Computed values

MgCdHg2Se4 (P3m1)
functional: r2SCAN
lattice constant a: 4.332 Å
lattice constant c: 14.10 Å